Calculated properties

r²SCAN predicts that Ta3B4/O-terminated diamond(001) has an interface energy per unit area of -2.99 J m-2. r²SCAN gives Ni4B3/H-terminated diamond(001) an interface energy per unit area of 2.23 J m-2.